TiN(111), with a full layer of O in the places of the next N, and H on one O in three, reaction OH* + BuSH → SBu* + H2O (BuSH = butanethiol), 0.93 nm² cell, gas at 10 Pa by transition-state theory on r²SCAN+rVV10 (remark: this method missed its lab check on sticking probabilities) → log10 of the net rate per site in s⁻¹, ignoring competing reactions (150 °C) -27.7, log10 of the net rate per site in s⁻¹, ignoring competing reactions (250 °C) -22.7, log10 of the net rate per site in s⁻¹, ignoring competing reactions (350 °C) -19.2, log10 of the net rate per site in s⁻¹, ignoring competing reactions (450 °C) -16.7
a-SiO$_2$ with a surface OH coverage of 4.1 per nm², reaction Ru(tmm)(CO)3 → Ru(tmm)(CO)2* + CO (Ru(tmm)(CO)3 = tricarbonyl(trimethylenemethane)ruthenium) at a full inhibitor layer of (tert-butyl)(dimethylamino)dimethylsilane (bound by SiMe2(tBu)(NMe2) + H* → SiC6H15* + C2H7N; 2.1 per nm²), less one molecule per cell,, in-plane cell area 1.45 nm², pressure of the gas 10 Pa by transition-state theory on optB88-vdW//r²SCAN+rVV10 (remark: not checked against measurements; one patch of a glass that a learned potential made; the slab has a lower form; with estimated vibrations) → log10 of the net rate per site in s⁻¹, ignoring competing reactions (150 °C) -12.0, log10 of the net rate per site in s⁻¹, ignoring competing reactions (250 °C) -10.1, log10 of the net rate per site in s⁻¹, ignoring competing reactions (350 °C) -8.7
β-Si$_3$N$_4$(0001) surface with OH and NH densities of 6.0 and 6.0 nm⁻², respectively, reaction N-H* + Hf(NMe2)4 → N-Hf(NMe2)3* + HNMe2 (Hf(NMe2)4 = tetrakis(dimethylamido)hafnium) at a full inhibitor layer of bis(dimethylamino)dimethylsilane (bound by SiMe2(NMe2)2 + H* → SiC4H12N* + C2H7N; 2.0 per nm²), less one molecule per cell,, in-plane cell area 1.50 nm², pressure of the gas 10 Pa by transition-state theory on r²SCAN+rVV10 (remark: not checked against measurements; an unconfirmed saddle; other bonds change too; the slab has a lower form; with estimated vibrations) → log10 of the net rate per site in s⁻¹, ignoring competing reactions (150 °C) -11.8, log10 of the net rate per site in s⁻¹, ignoring competing reactions (250 °C) -10.1, log10 of the net rate per site in s⁻¹, ignoring competing reactions (350 °C) -8.9
a-Al$_2$O$_3$ with a surface OH coverage of 7.2 per nm², reaction O-H* + Mo(MeCp)(CO)2(NO) → O-Mo(CO)2(NO)* + MeCpH (Mo(MeCp)(CO)2(NO) = dicarbonyl(methylcyclopentadienyl)(nitrosyl)molybdenum) at a full inhibitor layer of acetylacetone (enol) (bound by Hacac + OH* → C5H7O2* + H2O; 3.6 per nm²), less one molecule per cell,, in-plane cell area 1.11 nm², pressure of the gas 10 Pa by transition-state theory on rev-vdW-DF2//r²SCAN+rVV10 (remark: not checked against measurements; one patch of a glass that a learned potential made; the slab has a lower form; with estimated vibrations) → log10 of the net rate per site in s⁻¹, ignoring competing reactions (150 °C) -19.2, log10 of the net rate per site in s⁻¹, ignoring competing reactions (250 °C) -16.0, log10 of the net rate per site in s⁻¹, ignoring competing reactions (350 °C) -13.7